Simulation summary

DFT-r2SCAN run on InP (indium phosphide) (F-43m), (110) cleavage through a layer of interstitial H, 2.03 H/nm² (1 per 2 in-plane primitive cells), charge-neutral cell, cleaved between planes 2.09 Å apart, In and P in the outermost layer of both faces finished: largest local moment μ_max for a cleavage gap opened by 2.2 Å without relaxation = 0.16 μB, largest magnetic moment on any atom after complete rigid separation = 0.11 μB
DFT-r2SCAN run on CoSi2 (Fm-3m), cleavage through a sheet of Mn on Co sites in the (111) plane, fluorite-type structure, 2.05 Mn per nm² or 1 per 4 primitive cells of the plane, neutral cell, cut between atomic planes 1.53 Å apart, with Si outermost on both sides finished: largest local moment μ_max for a cleavage gap opened by 0.25 Å without relaxation = 2.04 μB, largest local moment μ_max for a cleavage gap opened by 0.45 Å without relaxation = 2.11 μB, largest local moment μ_max for a cleavage gap opened by 0.65 Å without relaxation = 2.13 μB, largest local moment μ_max for a cleavage gap opened by 0.9 Å without relaxation = 2.13 μB, largest local moment μ_max for a cleavage gap opened by 1.4 Å without relaxation = 2.16 μB, largest local moment μ_max for a cleavage gap opened by 2.2 Å without relaxation = 2.19 μB